First-principles data

compound; case; theory; remark; segregation energy from the film's middle (negative if favorable) [eV per Si]
Pca2_1 HfO2 (010) slab in vacuum (6 cation layers); polar axis c, 2×1 cell, bare, doped with 1 Si for Hf per 53 Å² cell, dopants in the outermost cation layer at the face with the higher vacuum level before doping; r²SCAN on r²SCAN+rVV10 geometries; the same calculation in r2SCAN+rVV10 missed its lab check; -1.389
M-phase (P21/c) ZrO2 (001) film with 6 layers of metal ions and vacuum on both sides; 2×1 cell, bare, doped with 1 Si for Zr per 54 Å² cell, dopants in the second cation layer; PBEsol on r²SCAN+rVV10 geometries; "the same calculation in r2SCAN+rVV10 missed its lab check; the doped film is only metastable with the dopants in the middle"; -0.445